{"compound": "CoRuHfSc", "space_group": "F-43m", "method": "HISS+SOC", "calculated bandgap energy [eV]": 0.00}